K$_{2}$NaTlZn$_{6}$O$_{8}$ (P2$_{1}$, #4) / r2SCAN meta-GGA / energy of formation: -1.5 eV per atom
YCuPO (P4/nmm) / r2SCAN meta-GGA / bulk modulus: 98 GPa
K2ThS3 (C2/m) / HSE06 hybrid DFT / calculated least direct gap: 3.96 eV
Cu$_{2}$ZnSiSe$_{3}$S (Cm, #8) / HSE06 hybrid DFT / calculated least direct gap: 1.78 eV / calculated band gap with spin-orbit coupling: 1.75 eV / density: 4.92 g/cm³ / energy above competing phases: 10 meV/atom
yttrium nickel silicide (YNiSi$_{2}$) (Cmcm, #63), (111)-oriented surface, non-spin-polarized / r2SCAN meta-GGA / surface energy: 1.6 J/m²
ZnIn$_{2}$GeN$_{4}$ (I$\bar{4}$2m, #121) / HSE06 hybrid DFT / calculated least direct gap: 1.52 eV / calculated band gap with spin-orbit coupling: 1.52 eV
Ta2V4O9 (P3c1) / r²SCANh / calculated band gap: 1.6 eV
zavaritskite (BiOF) (P4/nmm, #129) / r²SCAN+rVV10 (remark: without LO-TO splitting) / top optical phonon: 541 cm⁻¹
titanium niobium telluride (Ti$_{5}$NbTe$_{2}$) (P$\bar{4}$m2, #115), (100)-oriented surface / r²SCAN+rVV10 / surface energy: 1.9 J/m²
Y2Sc4SiS5 (Cmmm), (010) surface / r2SCAN meta-GGA / surface energy: 0.6 J/m²
AgInSnSe4 (I-4), (105) surface / r²SCAN+rVV10 / surface energy: 0.5 J/m²
gallium molybdenum oxide (GaMo$_{4}$O$_{6}$) (P4/mbm, #127) / r2SCAN meta-GGA / volume: 12 Å³ per atom